Simulation summary

With r2SCAN+SOC, we obtain for the (010) surface of Ti2NbMo3 (space group Amm2) (4.4 Å film) a work function of 4.33 eV.

Calculations on tetragonal Au8Cr (100) (space group I4/mmm) (thickness t = 8.6 Å) with hybrid DFT (HSE06) yield a work function of 4.90 eV.